DFT results

r²SCAN+rVV10 predicts that TaTe₂Br₆ (space group P1̄) has an E_form of -0.7 eV atom⁻¹. DFT (r2SCAN) predicts that Cs₂CuBi (space group Cmcm) has an atomic volume of 43 Å³/atom. DFT (r2SCAN) gives Tl₂Ca₈O₉ (space group R3̄m) an atomic volume of 15 Å³/atom. DFT (r2SCAN) gives La₂C₂Te (space group C2/m) an E_form of -1.0 eV atom⁻¹. r²SCAN+rVV10 gives Na2PbI4 (space group I4/mmm) a density of 4.81 g cm⁻³, an energy relative to competing phases of 25 meV/atom and a crystal binding energy relative to isolated atoms of 2.73 eV atom⁻¹. DFT (PBE) gives Sc₂AlSi₂ (space group I4/mmm) an E_form of -0.3 eV atom⁻¹. DFT (r2SCAN) gives Ta₂W₅Ni₂ (space group I4/mmm) a magnetic moment of 0.0 μB per atom. DFT (r2SCAN) predicts that Ti3Nb2RhSn3 (space group P63/mcm) has a maximum local moment m_max of 0.16 μB, a magnetization of 0.04 T, an absolute spin polarisation at the Fermi level of 11 % and a ferromagnetic stabilization energy relative to the lowest competing magnetic order of 1 meV per magnetic atom.